{"compound": "tetragonal scheelite VBiO4", "space_group": "I41/a", "system": "(001) slab, 5.8 Å slab", "method": "DFT-PBEsol", "electron affinity χ [eV]": 4.67}
{"compound": "YScAl2O6", "space_group": "R32", "method": "DFT (r2SCAN)", "remark": "doubtful: it includes the strain energy of another functional's geometry", "E_mix (ref. YAlO3 and ScAlO3, both R-3c) [meV/atom]": 14.65}